Calculated properties

According to PBEsol, monoclinic Y3Ag4InTe8 (C2/m, No. 12) has a volume of 35.8 Å^3/atom.
At the r2SCAN level, tetragonal Cd2GeSiAs4 (I-4, No. 82) shows a volume of 24.6 Å^3/atom.
At the MS-B86bl level, monoclinic Ag5Sn (C2, No. 5) shows a density of states within about 0.2 eV of the Fermi energy of 0.269 states/eV per atom.
According to LDA, orthorhombic ScTiAu2 (Pmma, No. 51) has a density of states within about 0.2 eV of the Fermi energy of 1.015 states/eV per atom and a maximum spin magnetic moment on a single atom of 0.000 μ_B.